Computed values

Crystal, Space group, Case, Method, Remark, Result
isolated slab with 12 metal-atom layers built from bulk ferroelectric Pca21 Hf₀.₅Zr₀.₅O₂ in the (011) orientation, -, "polarization axis c, Hf/Zr/Hf/Zr plane sequence, bare slab, positive and negative faces refer to the as-cut polarization", r2SCAN+rVV10, "not checked against measurements; the film left that phase as it relaxed, and what it became depends on the search", mean Bader charge of the cations in cation layer 7 from the face the polarization points toward 2.66 e; mean Bader charge of the cations in cation layer 8 from the face the polarization points toward 2.66 e; mean Bader charge of the cations in cation layer 9 from the face the polarization points toward 2.66 e; mean Bader charge of the cations in cation layer 10 from the face the polarization points toward 2.65 e; mean Bader charge of the cations in cation layer 11 from the face the polarization points toward 2.64 e; mean Bader charge of the cations in cation layer 12 from the face the polarization points toward 2.61 e
gas-phase oxidative addition of NH₃ to Co(CO)₂(NO) to form CoH(NH₂)(CO)₂(NO), -, -, transition-state theory with Eckart tunneling on ωB97M-V//ωB97X-D3(BJ), this method missed its lab check on rates; spin-contaminated; may be far slower at low pressure, "log₁₀ reaction probability per collision (100 °C, high-pressure limit) -24.1; log₁₀ reaction probability per collision (200 °C, high-pressure limit) -19.9; log₁₀ reaction probability per collision (300 °C, high-pressure limit) -17.1; log₁₀ reaction probability per collision (400 °C, high-pressure limit) -15.1"
reaction Al(C2H5)* → Al* + C2H5* on Al-terminated Al3Ta(110), -, -, rev-vdW-DF2, this method missed its lab check, Ea from the adsorbed reactant 0.52 eV
"NiSi(010) (clean surface, Pnma indexing, b = shortest axis)", -, "S atom (bonded to 2 C, and to Si of the surface) of intact adsorbed thiophene, adsorbate coverage of 0.89 per nm²", r2SCAN on r2SCAN+rVV10 geometries, "the thin slab distorts; the surface is metastable, as it has a lower form", "ground-state partial charge on S from Bader analysis -0.08 e; Bader charge on S in the core-hole state, including the charge of the hole -0.15 e; adsorbate's uptake of Bader electrons in response to core ionisation (overstates the charge transfer) 0.71"
a-In–Ga–Zn–O with cation ratio In:Ga:Zn = 1:3:2, -, O atom (of those within 4 Å) whose 1s level changes most at an O vacancy holding one H (charge +1), HSE06 ΔSCF on r2SCAN geometries, not checked against measurements; a learned potential made the glass, "O 1s XPS BE shift variability between sites (1 SD, n = 17) 0.47 eV"
alpha-quartz SiO₂, P3₂21, "H interstitial adjacent to a vacancy on the O sublattice, lowest-energy configuration for each charge state", r²SCAN, not checked against measurements, "Ω_rel for q = +1 with EF at the valence-band maximum -5.0 Å3; defect relaxation volume in charge state +1 at EF = E_CBM 9.9 Å3; biaxial strain coefficient of the formation energy ((001) plane, tensile strain positive) in charge state +1, Fermi energy at the valence-band maximum 20 meV/%; strain sensitivity of the defect formation energy under [100] uniaxial tensile stress, signed minimum over orientations (q = +1, Fermi level at VBM) -27 meV/%; formation energy change per unit tensile strain under [100] uniaxial stress, highest value over orientations, q = +1, EF at the valence band maximum 44 meV/%"
aqueous cleavage of the Si-O bond of Si(OPO(OH)2)(OSiH3)2-OSiH3 (a cluster model of SiO2) by H3PO4, -, "3 additional explicit water molecules, 1 M etchant, associative mechanism", LC-ωPBE-D3(BJ)/SMD//B3LYP-D4, "this method missed its lab check; in ωB97M-V/SMD it lies below a neighboring minimum, so is no barrier from that side", "Gibbs free energy difference ΔG at 25 °C of transition state 1 (Si-O formation accompanied by H transfer) with respect to the sum of the isolated reactants 9.5 kJ mol⁻¹; ΔG of TS2 vs. separated reactants (H transfer, 25 °C) 24.1 kJ mol⁻¹"
bare Rh(111), -, "surface Rh atom (bonded to 9 Rh, and to O of the adsorbate; 0.1 Å above the adsorbate-free surface's top heavy atom) beside intact adsorbed HCOOH, coverage 1.01 per nm²", RPBE ΔSCF on r2SCAN+rVV10 geometries, "at best metastable, as a reacted form is lower", Rh 3d5/2 core-level binding energy relative to EF (calibrated against one experimental peak) 307.04 eV; Rh 3d5/2 core-level shift with respect to the substrate line -0.18 eV
wurtzite AlN(0001) film sandwiched between C-terminated TiC(111) electrodes under short-circuit conditions, -, "8 cation layers thick, rock-salt TiC strained to match the film, abrupt interfaces, single domain", LDA on r2SCAN+rVV10 geometries, the same calculation in HSE06 missed its lab check, electron Schottky barrier height with polarization pointing away from the interface 1.15 eV; electron SBH at the interface on the head side of the polarization vector 3.54 eV; Schottky barrier for holes ΦBp (P away from the contact) 3.24 eV; p-type Schottky barrier with polarisation pointing towards the interface 0.85 eV
"tetragonal (P42/nmc) HfO2 with Si on 12.5% of the cation sites, with the dopants filling adjacent cation planes in turn, normal to the polar phase's c axis", -, "stress-free, Hf28Si4O64 cell", r2SCAN+rVV10, "the tetragonal cell is distorted, and is tetragonal only on average", mean Z* of Si 3.91 e; mean Z* of Hf 5.19 e; mean Z* of O -2.51 e
wurtzite GaN with Gd on 4.17% of the cation sites, -, "stress-free, one quasi-random Ga46Gd2N48 cell", GGA-PBEsol, not checked against measurements, "low-frequency dielectric constant for E ⊥ c, clamped cell 10.46; ε∥(0) for E ∥ c at fixed strain 11.65"
cubic BAs, F4̄3m, "Mg dopant on a B site, net charge -1 per defect, number density 1 x 10^20/cm^3, scattering by free charge carriers excluded", r2SCAN + T-matrix and Boltzmann transport, this method missed its lab check on dopants that give free carriers, lattice contribution to thermal conductivity at 300 K including boundary scattering with Lb = 20 nm 17.0 W/(m K); lattice contribution to thermal conductivity at 300 K including boundary scattering with Lb = 100 nm 41.0 W/(m K); lattice contribution to thermal conductivity at 300 K including boundary scattering with Lb = 1000 nm 73.8 W/(m K)
"amorphous Si3N4 with 4.3 NH2 and 4.3 NH per nm², carrying the product of N-H* + Ru(EtCp)2 → N-Ru(EtCp)* + EtCpH", -, "reaction Ru(EtCp)* + H2 → RuH* + EtCpH, 1.16 nm² surface unit cell", rev-vdW-DF2//r2SCAN+rVV10, not checked against measurements; its edge-sharing tetrahedra may be unusually reactive; one patch of a glass that a learned potential made; the precursor's own reaction is doubtful; the slab has a lower form, "transition-state energy relative to the adsorbed state 0.81 eV; energy of the transition state with respect to the separated reactants 0.72 eV; energy of the separated products relative to the separated reactants 3.26 eV; energy of the separated products relative to the separated reactants, with surface annealing 2.53 eV"
cubic Y₂O₃, Ia3̄, "O self-interstitial adjacent to the H interstitial, defect charge of -1", r²SCAN, -, net Bader charge of one yttrium atom located 4.6 Å from the centre of the defect 2.19 e; net Bader charge of one yttrium atom located 4.7 Å from the centre of the defect 2.20 e; net Bader charge of one yttrium atom located 4.8 Å from the centre of the defect 2.20 e
clean Cu(110), -, "reaction BuSH → SBu* + H* (by S-H scission; BuSH = butanethiol), 1.08 nm² surface unit cell", r2SCAN+rVV10, -, net Bader charge of the reacting Cu atom at the TS 0.12 e; net Bader charge of the reacting S atom at the TS -0.23 e; net Bader charge of the reacting H atom at the TS -0.03 e
unsupported 4-cation-layer ZrO₂ (011) slab cleaved from the monoclinic P21/c phase, -, uncovered surfaces, one-shot HSE06 on r2SCAN+rVV10 orbitals and geometries, not checked against measurements; the k-mesh can miss a band edge, mean ionization potential (IP) of the top and bottom surfaces 7.15 eV; EA (average of both surfaces) 1.71 eV; calculated band gap Eg (counting any surface states) 5.44 eV
a-In–Ga–Zn–O with cation ratio In:Ga:Zn = 4:2:3, -, "Ga atom (bonded to 4 O; 3.97 Å from the defect) at interstitial H (charge -1; as H on metal; nearest metals Zn at 1.8 Å, In at 1.9 Å, Zn at 3.0 Å, Zn at 3.1 Å and In at 3.2 Å)", LAK on r2SCAN geometries, such values missed their lab check; a learned potential made the glass; usually not the lowest form at this charge, ⁷¹Ga quadrupolar coupling constant C_Q 13.7 MHz
(110) surface of molybdenum with a 2×1 superstructure of oxygen in threefold hollows at half-monolayer coverage, -, "Hf atom (bonded to 4 I, and to 2 O of the surface) of intact adsorbed HfI4, adsorbate coverage of 0.89 per nm²", r2SCAN on r2SCAN+rVV10 geometries, -, "ground-state partial charge on Hf from Bader analysis 2.12 e; Bader charge on Hf in the core-hole state, including the charge of the hole 1.84 e; adsorbate's uptake of Bader electrons in response to core ionisation (overstates the charge transfer) 1.02"
"electron-induced breakup of a free TeO₂F₂ molecule into structurally rearranged TeO₂F⁺, a neutral fluorine atom and 2 outgoing electrons", -, -, ωB97M-V//ωB97X-D3(BJ), "not checked against measurements; unsure, as CCSD(T) disagrees", thermodynamic threshold energy at 0 K 13.24 eV
isolated system of two neutral iridium atoms, -, "lowest-energy state found, with respect to the isolated atoms", scalar-relativistic MP2, not checked against measurements, energy relative to the separated atoms at R = 0.45 Å 7770.8 eV; energy relative to the separated atoms at R = 0.5 Å 5428.9 eV; energy relative to the separated atoms at R = 1 Å 308.2 eV
clean W(110), -, "reaction thiophene → C4H3S* + H* (by C-H scission), lateral cell area 1.13 nm², under 10 Pa of gas", transition-state theory on optB88-vdW//r2SCAN+rVV10, r2SCAN+rVV10 missed its lab check on sticking probabilities; assumes that the H is carried off; with estimated vibrations, "log10 of net reaction events per site per second at 150 °C, disregarding competing reactions 3.0; log10 of net reaction events per site per second at 250 °C, disregarding competing reactions 4.3; log10 of net reaction events per site per second at 350 °C, disregarding competing reactions 4.4; log10 of net reaction events per site per second at 450 °C, disregarding competing reactions 4.3"
an adatom of Y on free-standing monolayer InSe, -, -, HSE, "the same atoms are lower as another defect; such sites, shapes and spins missed their lab check", "dNN(Y–Se), q = -1 2.73 Å; Δz of Y above the outermost atomic plane (q = -1) 1.09 Å; Bader charge of the Y atom in charge state -1 1.76 e"
a-HfO₂ with an OH site density of 6.7 sites/nm², -, "reaction [C2H2N3]* + Hf(NMe2)4 → NMe2* + [C2H2N3]Hf(NMe2)3* (Hf(NMe2)4 = tetrakis(dimethylamido)hafnium) at a full inhibitor layer of 1,2,4-triazole (bound by triazole + OH* → C2H2N3* + H2O; 4.2 per nm²), lateral cell area 1.19 nm², under 10 Pa of gas", transition-state theory on optB88-vdW//r2SCAN+rVV10, not checked against measurements; an unconfirmed saddle; one patch of a glass that a learned potential made; with estimated vibrations, "lg(k/s⁻¹) for the reaction starting from the adsorbed state, 250 °C 1.3"
amorphous WO3 with 4.1 OH per nm² (a model of tungsten's native oxide), -, "H2O adsorbed on a full inhibitor layer of (dimethylamino)trimethylsilane (bound by SiMe3(NMe2) + H* → SiC3H9* + C2H7N; 2.7 per nm²), 1.46 nm² cell", r2SCAN+rVV10, one patch of a glass that a learned potential made, "shortest adsorbate–surface H–O distance (H of the adsorbate, O of the surface) 1.91 Å; net Bader charge of the adsorbed molecule -0.01 e"
low-density a-InGaZnO₄ (ρ = 5.24 g/cm³), -, "In atom (neighbours O at 2.08, 2.09, 2.13, 2.24, 2.38 and 2.64 Å; nearest metal Zn at 2.85 Å; 5.76 Å from the defect) at an O vacancy holding one H (charge 0; as H on metal; the missing O was bonded to 1 In, 1 Ga and 1 Zn; nearest metals Ga at 1.9 Å, Zn at 2.3 Å, In at 2.3 Å, Zn at 2.7 Å and In at 3.2 Å)", LAK on r2SCAN geometries, not checked against measurements; a learned potential made the glass; it may ionize in a larger cell; the isotropic part lacks core polarization; this form is never the stable one in HSE06, ¹¹⁵In Fermi contact hyperfine coupling 53.3 MHz; A_min(¹¹⁵In) (hyperfine principal value of smallest magnitude) 52.7 MHz; second-strongest principal hyperfine coupling to the indium-115 nucleus 52.8 MHz; largest-magnitude eigenvalue of the In-115 hyperfine matrix 54.4 MHz
formation of SiI₃* and an adsorbed fluorine atom from SiFI₃* on silicon-terminated C49-type TiSi₂(021) (Miller indices for a < c < b), -, -, RPBE//rev-vdW-DF2, "the path may rise further; only an estimate, as no saddle converged; the reactant is unbound in this method, so this means little", Ea from the adsorbed reactant 0.26 eV
reaction Ru(CH3)Cp(CO)2(g) + 3 HCHO(g) → Ru(s) + 3 C2H2(g) + 5 CO(g) + 4 H2(g), -, -, rev-vdW-DF2, "this method missed its lab check, putting depositions too far uphill", "E_elec(products) − E_elec(reactants) 9.72 eV; thermodynamic driving force as ΔG of reaction at 200 °C, each gas at 1 bar 3.27 eV; thermodynamic driving force as ΔG of reaction at 300 °C, each gas at 1 bar 2.15 eV; thermodynamic driving force as ΔG of reaction at 400 °C, each gas at 1 bar 1.02 eV"
zinc-blende GaP, F4̄3m, "Fe dopant on a Ga site, best-case growth conditions for incorporation, μ_Fe = -0.09 eV and μ_Ga = -0.25 eV with the elemental standard states as zero", r2SCAN with HSE06 band edges, not checked against measurements, defect formation energy at the valence band maximum (q = 0) 1.45 eV; defect formation energy at the valence band maximum (q = -1) 2.39 eV; defect formation energy at the valence band maximum (q = -2) 4.26 eV; ΔHf (EF = E_VBM + Eg/2) 1.26 eV
BaCd2, Imma, "r2SCAN structure, axes a < b < c", LAK + Boltzmann transport with a constant relaxation time, the same calculation in r2SCAN missed its lab check on Hall coefficients for a constant mean free path; the mean Hall coefficient's sign depends on the scattering that is assumed, "low-field Hall coefficient R0 for H ∥ a at T = 295 K -3.29 ×10⁻¹⁰ m³/C; ordinary RH at 295 K (H ∥ b, low-field limit, negative if electron-like) 14.5 ×10⁻¹⁰ m³/C; RH (ordinary, B → 0, B ∥ c, T = 295 K, negative if electron-like) 3.02 ×10⁻¹⁰ m³/C; directional mean of the ordinary Hall coefficient for ωcτ ≪ 1 at 295 K (RH < 0 for electrons) 4.75 ×10⁻¹⁰ m³/C"
inward hopping of B atoms at the Al-terminated (001) facet of θ-CuAl₂, -, "B coverage 1.4 atoms/nm², from the most stable surface site to the most stable subsurface site up to 2.15 Å deep", r2SCAN+rVV10 on rescaled rev-vdW-DF2 geometries, not checked against measurements, overall barrier height excluding zero-point energy 1.07 eV
bare p(2x2) Si(100) slab with buckled Si–Si dimers, -, "band of the Hf-Cl stretch of Cl bonded to Hf (mixed with the motion of the slab's own bonds; the lower in wavenumber of 2 such; one mode per cell) at the reacting site after the step HfCl4 → HfCl3* + Cl*, 1.2 nm² supercell", r2SCAN+rVV10, "not checked against measurements; this method's intensities are noisy on Si and Ge, and weak ones by twofold or more; the product may have lower forms; less sure, as it couples to atoms that were held", IR intensity per cell with the field normal to the surface 0.7 km/mol
c-C5H5(a) → c-[CCHCHCHCH](a) + H(a) on NiSi₂(111) (Si-terminated), -, -, harmonic transition-state theory on optB88-vdW//rev-vdW-DF2, the same calculation in rev-vdW-DF2 missed its lab check on barriers, decadic logarithm of the forward rate coefficient in s⁻¹ at 200 °C -1.8; decadic logarithm of the forward rate coefficient in s⁻¹ at 300 °C 0.6; decadic logarithm of the forward rate coefficient in s⁻¹ at 400 °C 2.3; log10 of the reverse reaction rate per site in s⁻¹ at unit coverages and 300 °C 2.0